DFT results

crystal	symmetry	theory	remark	excess enthalpy over a mechanical mixture of Fm-3m PdAl2 and Fm-3m PdSn2 [meV/atom]
Pd2Al3Sn	Pn-3m	hybrid DFT (HSE06)	doubtful	5.180